Computed values

When an In atom (neighbours O at 2.11, 2.13, 2.15, 2.24, 2.25 and 2.39 Å; nearest metal In at 3.35 Å; 3.11 Å from the defect) at interstitial H (charge +1; as a hydroxyl; nearest metals Ga at 2.4 Å, In at 2.6 Å, Ga at 2.9 Å, In at 2.9 Å and In at 3.1 Å) in amorphous In-Ga-O with In:Ga = 2:1 is calculated with r²SCAN ΔSCF (remark: not checked against measurements; a learned potential made the glass; without the cell's charged background, about 0.2 eV higher per unit of positive charge), the In 3d core-level shift (CLS) from the mean In binding energy in the pristine film is 0.35 eV.
When an In atom (with a share of the trapped electrons; neighbours O at 2.12, 2.13, 2.16 and 2.47 Å; nearest metal In at 3.07 Å; 1.64 Å from the defect) at an O vacancy (charge 0; the missing O was bonded to 3 In; nearest metals In at 1.6 Å, In at 2.0 Å, In at 2.1 Å, Zn at 3.6 Å and Zn at 3.6 Å) in amorphous In-Zn-O with In:Zn = 2:1 is calculated with r²SCAN ΔSCF (remark: not checked against measurements; a learned potential made the glass), the In 3d core-level shift (CLS) from the mean In binding energy in the pristine film is -0.21 eV.
When the nearest metal to an H on metal at an O vacancy holding two H (charge +2) in a-In₂O₃ is calculated with LAK ΔSCF on r²SCAN geometries (remark: not checked against measurements; a learned potential made the glass; without the cell's charged background, about 0.2 eV higher per unit of positive charge), the mean In 3d core-level binding-energy shift over 7 In sites (relative to the In mean in the defect-free film) is 0.36 eV, the min. ΔBE(In 3d) (7 In sites, vs. mean In BE of the defect-free film) is 0.05 eV and the In 3d BE shift vs. the defect-free film's In mean (highest of 7 sites occupied by In) is 0.67 eV.
We ran LAK ΔSCF on r²SCAN geometries on an In atom (neighbours O at 2.03, 2.06, 2.11, 2.24 and 2.46 Å; nearest metal Zn at 3.08 Å) in amorphous multicomponent oxide with In, Ga and Zn cations in a mole ratio of 2:1:2 (undefected host, quenched structure no. 6) (remark: not checked against measurements; a learned potential made the glass) and found that its In 3d core-level shift (CLS) from the mean In binding energy in the pristine film is 0.21 eV.
When an In atom (with a share of the trapped electrons; neighbours O at 2.06, 2.15 and 2.16 Å; nearest metal In at 2.87 Å; 1.28 Å from the defect) at an O vacancy with one H 4.0 Å away (charge -1; as H on metal; the missing O was bonded to 2 In and 2 Zn; the metals nearest to the vacant site are In at 1.3 Å, In at 1.7 Å, In at 2.8 Å, Zn at 3.8 Å and Ga at 3.8 Å) in amorphous multicomponent oxide with In, Ga and Zn cations in a mole ratio of 3:1:2 is calculated with HSE06 ΔSCF on r²SCAN geometries (remark: not checked against measurements; a learned potential made the glass; metals trap two of the electrons, and in HSE06 such forms are almost never as stable as charge +1; without the cell's charged background, about 0.2 eV higher per unit of positive charge), the In 3d core-level shift (CLS) from the mean In binding energy in the pristine film is -0.53 eV.
We ran LAK ΔSCF on r²SCAN geometries on an In atom (neighbours O at 2.07, 2.09, 2.21, 2.22, 2.26 and 2.47 Å; nearest metal Ga at 2.95 Å; 3.39 Å from the defect) at an O vacancy (charge +2; the missing O was bonded to 1 In and 2 Ga; nearest metals Ga at 1.8 Å, Ga at 2.3 Å, In at 2.5 Å, In at 3.1 Å and In at 3.4 Å) in amorphous In-Ga-O with In:Ga = 1:1 (remark: not checked against measurements; a learned potential made the glass; without the cell's charged background, about 0.2 eV higher per unit of positive charge) and found that its In 3d core-level shift (CLS) from the mean In binding energy in the pristine film is -0.01 eV.
When an In atom (bonded to 1 N at 2.07 Å and 4 O at 2.12 to 2.21 Å; bonded to the added N; 1.2 Å into the amorphous InGaZnO4 from the interface) at an O vacancy with 2 N in place of 2 O beside it (charge 0; 2.6 Å into the amorphous InGaZnO4 from the interface) in a stack of a-SiO₂-coated a-InGaZnO₄ (model structure 2) is calculated with HSE06 ΔSCF (remark: atoms' shifts narrowly missed their lab check; one small model of the interface; includes a wider rearrangement of the stack; atoms move off their sites), the XPS binding-energy shift of In 3d from the same atom's defect-free value is -0.35 eV.
We ran HSE06 ΔSCF on r²SCAN geometries on an In atom (with a share of the trapped electrons; neighbours O at 2.12, 2.19, 2.32 and 2.59 Å; nearest metal Ga at 2.76 Å; 2.91 Å from the defect) at interstitial H (charge -1; as a hydroxyl; nearest metals In at 2.6 Å, In at 2.7 Å, In at 2.7 Å, In at 2.8 Å and In at 2.9 Å) in amorphous multicomponent oxide with In, Ga and Zn cations in a mole ratio of 2:3:1 (remark: not checked against measurements; a learned potential made the glass; it may ionize in a larger cell; metals trap two of the electrons, and in HSE06 such forms are almost never as stable as charge +1; includes a lasting rearrangement of the glass; without the cell's charged background, about 0.2 eV higher per unit of positive charge) and found that its In 3d core-level shift (CLS) from the mean In binding energy in the pristine film is -0.70 eV.
When an In atom (with a share of the trapped electrons; neighbours O at 2.07, 2.15, 2.31 and 2.58 Å; nearest metal In at 2.67 Å; 2.65 Å from the defect) at interstitial H (charge -1; as a hydroxyl; nearest metals In at 2.6 Å, Zn at 2.6 Å, In at 2.6 Å, In at 2.9 Å and Zn at 2.9 Å) in amorphous In-Zn oxide (In:Zn = 1:1) is calculated with LAK ΔSCF on r²SCAN geometries (remark: not checked against measurements; a learned potential made the glass; metals trap two of the electrons, and in HSE06 such forms are almost never as stable as charge +1; includes a lasting rearrangement of the glass; without the cell's charged background, about 0.2 eV higher per unit of positive charge), the In 3d core-level shift (CLS) from the mean In binding energy in the pristine film is -0.03 eV.
We ran LAK ΔSCF on r²SCAN geometries on an In atom (with a share of the trapped electrons; neighbours O at 2.08, 2.19, 2.25 and 2.64 Å; nearest metal Ga at 2.58 Å; 3.75 Å from the defect) at interstitial H (charge -1; as a hydroxyl; nearest metals Zn at 2.4 Å, Ga at 2.5 Å, Ga at 2.5 Å, Ga at 2.6 Å and Zn at 3.3 Å) in amorphous multicomponent oxide with In, Ga and Zn cations in a mole ratio of 2:1:3 (remark: not checked against measurements; a learned potential made the glass; metals trap two of the electrons, and in HSE06 such forms are almost never as stable as charge +1; includes a lasting rearrangement of the glass; without the cell's charged background, about 0.2 eV higher per unit of positive charge) and found that its In 3d core-level shift (CLS) from the mean In binding energy in the pristine film is -0.30 eV.
When an In atom (neighbours O at 2.01, 2.05, 2.07, 2.25 and 2.44 Å; nearest metal In at 3.06 Å; 2.28 Å from the defect) at an O vacancy (charge +2; the missing O was bonded to 3 In and 1 Ga; nearest metals In at 2.3 Å, In at 2.4 Å, Ga at 2.4 Å, In at 2.5 Å and Ga at 3.7 Å) in amorphous In-Ga-Zn oxide (In:Ga:Zn = 3:2:1) is calculated with HSE06 ΔSCF on r²SCAN geometries (remark: not checked against measurements; a learned potential made the glass; without the cell's charged background, about 0.2 eV higher per unit of positive charge), the In 3d core-level shift (CLS) from the mean In binding energy in the pristine film is 0.57 eV.
We ran HSE06 ΔSCF on r²SCAN geometries on an In atom (neighbours O at 2.11, 2.13, 2.17, 2.20, 2.28 and 2.44 Å; nearest metal Zn at 3.05 Å; 2.27 Å from the defect) at an O vacancy (charge +2; the missing O was bonded to 2 In and 2 Zn; nearest metals Zn at 2.1 Å, In at 2.2 Å, In at 2.3 Å, Zn at 2.5 Å and Ga at 2.7 Å) in a-InGaZnO₄ (cooling rate 3 K/ps) (remark: not checked against measurements; a learned potential made the glass; includes a lasting rearrangement of the glass; without the cell's charged background, about 0.2 eV higher per unit of positive charge) and found that its In 3d core-level shift (CLS) from the mean In binding energy in the pristine film is 0.02 eV.
When an In atom (neighbours O at 2.18, 2.19, 2.19, 2.21 and 2.23 Å; H at 1.96 Å; nearest metal In at 3.05 Å; 1.96 Å from the defect) at interstitial H (charge -1; as H on metal; nearest metals In at 2.0 Å, In at 2.0 Å, Zn at 2.6 Å, Zn at 3.0 Å and Ga at 3.2 Å) in amorphous In-Ga-Zn oxide (In:Ga:Zn = 5:1:3) is calculated with LAK ΔSCF on r²SCAN geometries (remark: not checked against measurements; a learned potential made the glass; usually not the lowest form at this charge; without the cell's charged background, about 0.2 eV higher per unit of positive charge), the In 3d core-level shift (CLS) from the mean In binding energy in the pristine film is 0.07 eV.
We ran HSE06 ΔSCF on r²SCAN geometries on an In atom (with a share of the trapped electrons; neighbours O at 2.09, 2.11 and 2.25 Å; nearest metal Zn at 2.56 Å; 2.18 Å from the defect) at an O vacancy holding one H (charge -1; as H on metal; the missing O was bonded to 2 In, 1 Ga and 1 Zn; nearest metals Ga at 2.1 Å, In at 2.2 Å, Zn at 2.2 Å, In at 2.4 Å and Zn at 3.2 Å) in amorphous multicomponent oxide with In, Ga and Zn cations in a mole ratio of 1:3:2 (remark: not checked against measurements; a learned potential made the glass; it may ionize in a larger cell; metals trap two of the electrons, and in HSE06 such forms are almost never as stable as charge +1; without the cell's charged background, about 0.2 eV higher per unit of positive charge) and found that its In 3d core-level shift (CLS) from the mean In binding energy in the pristine film is -0.99 eV.
We ran LAK ΔSCF on r²SCAN geometries on an In atom (with a share of the trapped electrons; neighbours O at 2.08, 2.16 and 2.19 Å; H at 2.24 Å; nearest metal Zn at 2.56 Å; 1.97 Å from the defect) at an O vacancy with one H 3.7 Å away (charge -1; as H on metal; the missing O was bonded to 2 In and 2 Zn; the metals nearest to the vacant site are Zn at 1.8 Å, In at 2.0 Å, Zn at 2.3 Å, In at 2.7 Å and In at 3.4 Å) in amorphous multicomponent oxide with In, Ga and Zn cations in a mole ratio of 5:1:6 (remark: not checked against measurements; a learned potential made the glass; it may ionize in a larger cell; metals trap two of the electrons, and in HSE06 such forms are almost never as stable as charge +1; without the cell's charged background, about 0.2 eV higher per unit of positive charge) and found that its In 3d core-level shift (CLS) from the mean In binding energy in the pristine film is -0.77 eV.
We ran HSE06 ΔSCF on r²SCAN geometries on an In atom (with a share of the trapped electrons; neighbours O at 2.10, 2.15, 2.19, 2.33 and 2.60 Å; nearest metal In at 3.10 Å; 1.85 Å from the defect) at an O vacancy (charge 0; the missing O was bonded to 3 In; nearest metals In at 1.7 Å, In at 1.8 Å, In at 2.1 Å, In at 3.5 Å and In at 3.8 Å) in amorphous In-Zn-O with In:Zn = 5:1 (remark: not checked against measurements; a learned potential made the glass; it may ionize in a larger cell) and found that its In 3d core-level shift (CLS) from the mean In binding energy in the pristine film is -0.30 eV.